Compound & Case & Functional & Remark & Quadrupole coupling C_Q of ¹⁷O [MHz] & Field-gradient asymmetry η \\
\hline
amorphous In-Ga-Zn oxide (In:Ga:Zn = 1:1:4) & O atom (bonded to 2 Ga and 2 Zn; 3.11 Å from the defect) at interstitial H (charge -1; as H on metal; nearest metals Zn at 1.6 Å, Ga at 2.2 Å, Ga at 2.6 Å, Ga at 3.0 Å and Zn at 3.1 Å) & r²SCAN & such values missed their lab check; a learned potential made the glass; usually not the lowest form at this charge; includes a lasting rearrangement of the glass & -4.96 & 0.55 \\